Simulation summary

## (111) face of bare rhodium, ordered monolayer of the phosphonic acid C11H26NO3P (R-PO(OH)2 → RPO3H* + ½ H2, R = 11-aminoundecyl), 4.6 molecules/nm², 2 per cell
rev-vdW-DF2 results
remark: not checked against measurements
reaction energy per molecule (from the uncoated surface and the gas, negative if favourable): -2.42 eV
reaction energy per area (from the uncoated surface and the gas, negative if favourable): -11.1 eV/nm²
work function of the uncoated surface: 5.46 eV

## Al(CH3)2 adsorbate on the Al-terminated θ-CuAl2(001) surface carrying 2.2 hfac nm⁻², 1.83 nm² cell, hfac: hexafluoroacetylacetonate
rev-vdW-DF2 results
remark: this method missed its lab check on clean surfaces; the layer rearranges into a lower form than its reference; the layer has a lower arrangement that the search missed; the search may have missed a lower arrangement of the layer; the clean surface's cell may differ in width
change in adsorption energy from the clean surface (positive if weaker): -0.05 eV

## an N vacancy near the interface of Si3N4 on Si(001), 2.1 Å into the amorphous Si3N4 from interface 1
TASK results
remark: one site in one model; shallow levels aren't counted; the defect moves or rebonds away from this site
stable charge across the gap of Si: 1 e

## AlSc in Pm-3m, no. 221, vacancy-assisted Cu migration, Sc-site substitutional–vacancy pair, vacancy also on the Sc site
optB86b-vdW on r²SCAN geometries results
remark: not checked against measurements; the whole cell distorts, so it may depend on the cell's size; an upper bound; activation energies built on it missed their lab check
migration barrier (in all three dimensions): 1.64 eV
top of the highest hop in which the guest moves (above the lowest guest-vacancy pair): 1.03 eV

## reaction Mo((CH3)3CN)2(N(CH3)2)2* → Mo((CH3)3CN)2(CH3NCH2)(N(CH3)2)* + H* on Mo/Si-terminated tetragonal MoSi2(110)
harmonic transition-state theory on rev-vdW-DF2 results
remark: this method missed its lab check on barriers
log10 of the forward rate constant in s⁻¹ (200 °C): 9.9
log10 of the forward rate constant in s⁻¹ (300 °C): 10.5
log10 of the forward rate constant in s⁻¹ (400 °C): 10.9
log10 of the backward rate constant in s⁻¹ (300 °C, per site at unit coverages): 9.0
log10 of the reaction probability per collision from the gas (300 °C): 0.0

## F at an interstitial site in amorphous Ga-Zn oxide (Ga:Zn = 2:1 at. ratio), site where it relaxes to a fluoride ion in charge state -1, F coordinated to two Zn atoms at 1.87 and 2.02 Å, E_F at the CBM, relative to ½F2
HSE06 (relaxed in HSE06) results
remark: a learned potential made the glass; not checked against measurements; one site in one model; includes a lasting rearrangement of the glass
formation energy (charge -1): -4.46 eV

## tetragonal P4mm PbZr0.5Ti0.5O3(001) ferroelectric capacitor with Al(001) electrodes under short-circuit boundary conditions, 16 cation planes thick, ending in (Zr,Ti)O2 below and PbO above, ordered alloy, fcc Al strained to fit the film, abrupt single-domain model, polarized toward the top interface
r²SCAN+rVV10 results
remark: not checked against measurements; an electrode reconstructed; carriers spilled into the film in r2SCAN+rVV10, so barriers and fields reflect a pinned band edge, not the interface
out-of-plane electric field in the film (negative if it opposes the polarization): 3.3 MV/cm

## zinc-blende AsB, Ru interstitial migration, path: the lowest for long-range travel, charge 0
HSE06 results
remark: not checked against measurements
migration barrier: 2.16 eV
migration volume (positive if pressure raises the barrier): 5.4 Å³
slope of the migration barrier with tensile biaxial strain in the (001) plane (minimum over orientations): -104 meV/%
slope of the migration barrier with tensile biaxial strain in the (001) plane (maximum over orientations): -29 meV/%
slope of the migration barrier with tensile strain under uniaxial stress along [110] (minimum over orientations): -113 meV/%
slope of the migration barrier with tensile strain under uniaxial stress along [110] (maximum over orientations): 11 meV/%

## AlH2Cl adsorbed on Al-terminated Ni2Al3(10-11)
rev-vdW-DF2 results
remark: this method missed its lab check
adsorption energy (negative if bound): -2.32 eV
formation energy (against Al(s), HCl(g) and H2(g)): -2.50 eV

## monoclinic HfO2, La atom occupying a Hf lattice site next to a S atom occupying an O lattice site, charge +1, on the O site with 3 Hf at 2.04 to 2.14 Å, atom: O with 2 Hf at 1.98 to 2.12 Å and 1 La at 2.24 Å, 2.2 Å from the defect
r²SCAN results
Bader charge of O (ground state): -1.29 e
change in the Bader charge of O (from the perfect crystal): 0.00 e

## a Si dangling bond (backed by one Ge, one O and one Si) near the interface of SiO2 on Si0.5Ge0.5(001) strained to Si, 0.7 Å into the Si0.5Ge0.5 from interface 2, total charge 0, reaction: Si-H → bare Si + H on a nearby anion
HSE06 + transition-state theory with a kT/h prefactor results
remark: one path at one site in one model; this method missed its lab check
log10 of the zero-point-corrected forward rate per second (at 125 °C): -26.7
log10 of the zero-point-corrected forward rate per second (at 400 °C): -10.3
log10 of the zero-point-corrected reverse rate per second (at 125 °C): 6.7
log10 of the zero-point-corrected reverse rate per second (at 400 °C): 9.4

## wurtzite CdSe (P63mc) with In on 6.25% of the Cd sites (1.1×10²¹ cm⁻³), periodic array of neutral dopants, at the undoped r2SCAN+rVV10 lattice, no spin-orbit coupling
LAK on r²SCAN geometries results
remark: the same calculation in HSE06 missed its lab check; the mass is rough, as the band is strongly mixed
optical effective mass of the electrons: 0.505 m_e
unscreened plasma energy: 1.73 eV

## hexagonal GaN, Mn atom occupying a Ga lattice site next to a Sn atom occupying a Ga lattice site, charge +1, spin 2, about C1 symmetry, nucleus: Ga with 4 N at 1.92 to 1.96 Å, 3.26 Å from the atom with the most spin
HSE06 results
quadrupole coupling eQVzz/h of ⁶⁹Ga: 10.8 MHz
field-gradient asymmetry η: 0.70
net spin on the atom (in its Voronoi cell): 0.013 electrons
net s spin on the atom (in its PAW sphere): 0.004 electrons
net p spin on the atom (in its PAW sphere): 0.006 electrons
net d spin on the atom (in its PAW sphere): 0.003 electrons

## bare rutile TiO2(110), ordered monolayer of the thiol C7H8S (R-SH → RS* + H*, R = benzyl, H* on a surface anion), 2.61 molecules per nm², 1 per cell
rev-vdW-DF2 results
remark: this kind of calculation missed its lab check; sensitive to the slab's thickness; such changes were mostly too negative
change in work function on coating (the step in the vacuum level, with no band bending): -0.58 eV

## water-induced Ge–Ge bond scission in the Ge(GeH3)(OH)F-GeH3 cluster model of germanium in aqueous solution, 3 additional explicit water molecules, pure water, associative mechanism
r²SCAN-D4/SMD//B3LYP-D4 results
remark: this method missed its lab check; the change with temperature is unreliable; ωB97M-V's barriers for Ge and SiGe are far above those from measured etch rates
log10 of the Eyring rate per bond in s⁻¹ (80 °C, in pure water): -7.4
log10 of the Eyring rate per bond in s⁻¹ (160 °C, in pure water): -5.3

## CSi in P63mc, no. 186, interstitial He at the Si core of the basal 30° Shockley partial, 4H polytype, Burgers vector 1/3⟨1-100⟩, line along ⟨11-20⟩, glide plane (0001), core structure: glide set, with its core atoms paired along the line, one defect per 12.3 Å of line
r²SCAN results
remark: this method missed its lab check in Si
binding energy to the dislocation (positive if they attract, charge 0): 0.63 eV